We ran HSE06 on r2SCAN geometries on an H atom (of a hydroxyl; nearest O at 0.986 and 1.75 Å; its O has Zn at 1.97 Å (which has 4 O), In at 2.13 Å (6 O)) at interstitial H (charge +1; as a hydroxyl; nearest metals Zn at 2.6 Å, In at 2.6 Å, In at 2.8 Å, Zn at 2.8 Å and Ga at 3.0 Å) in amorphous In-Ga-Zn oxide (In:Ga:Zn = 1:1:2) (remark: such values missed their lab check, which had only other elements; a learned potential made the glass) and found that its nuclear quadrupole coupling constant C_Q of ²H is 0.226 MHz and its electric field gradient asymmetry parameter is 0.11.